Compound; System; Theory; Remark; Result
the reaction Ru(acac)(CO)2* → Ru(CO)2* + acac* on Ru(10-15); acac: acetylacetonate; optB88-vdW//rev-vdW-DF2; "the same calculation in rev-vdW-DF2 missed its lab check; the barrier may be far too high, as the path may not begin at the reactant's lowest pose; DFT didn't follow the whole path"; activation energy (Ea) relative to the adsorbed reactant state 0.85 eV
the reaction MoI3* → MoI2* + I* on Mo(110); -; RPBE//rev-vdW-DF2; "a bond is so stretched that an adsorbate may be little more than its pieces; the barrier may be too low, as DFT didn't follow the whole path"; activation energy (Ea) relative to the adsorbed reactant state 0.14 eV
*SiH2F → *SiHF + *H on the Si/Ti-terminated Ti5Si3(0001) facet; -; optB88-vdW//rev-vdW-DF2; "the same calculation in rev-vdW-DF2 missed its lab check; the program warned about an electronic state"; activation energy (Ea) relative to the adsorbed reactant state 0.50 eV
reaction Hacac* → acac* + H* on Si-terminated MnP-type RhSi(011) (axes b < a < c); Hacac: acetylacetone (enol), acac: acetylacetonate; r²SCAN+rVV10//rev-vdW-DF2; "the same calculation in rev-vdW-DF2 missed its lab check; the barrier may be too low, as DFT didn't follow the whole path"; "activation energy (Ea) relative to the adsorbed reactant state 0.43 eV; energy of the activated complex relative to the reactant in the gas phase -1.25 eV"
Al(CH3)2Cl_ad → Al(CH3)Cl_ad + CH3_ad on CuAl2(001) (θ phase, Al-terminated, 2.2 preadsorbed acac/nm²); 1.83 nm² cell, acac: acetylacetonate; r²SCAN+rVV10//rev-vdW-DF2; "the same calculation in rev-vdW-DF2 missed its lab check on clean surfaces' barriers; the surface itself rearranges; the layer has a lower arrangement that the search missed"; activation energy (Ea) relative to the adsorbed reactant state 0.76 eV
H-elimination step cyclo[CH(SiH3)CHCHCHCH]* → cyclo[CH(SiH2)CHCHCHCH]* + H* on a CoSi(100) slab with Co/Si termination; -; rev-vdW-DF2; "this method missed its lab check; the barrier may be too low, as DFT didn't follow the whole path; it probably has a faster way to split"; "activation energy (Ea) relative to the adsorbed reactant state 0.15 eV; energy of the activated complex relative to the reactant in the gas phase -1.96 eV"
reaction Ni(tmeda)Cl2* → Ni(tmeda)Cl* + Cl* on Ni/Si-terminated NiSi(111); tmeda: tetramethylethylenediamine; RPBE//rev-vdW-DF2; "may be bound too weakly, as this method favours another spin; it probably has a faster way to split; further bonds break past the saddle"; "activation energy (Ea) relative to the adsorbed reactant state 0.06 eV; energy of the activated complex relative to the reactant in the gas phase -0.44 eV"
reaction SiN(CH3)2* → N(CH3)2* + Si* on Ru/Si-terminated CsCl-type RuSi(110); -; RPBE//rev-vdW-DF2; -; activation energy (Ea) relative to the adsorbed reactant state 1.55 eV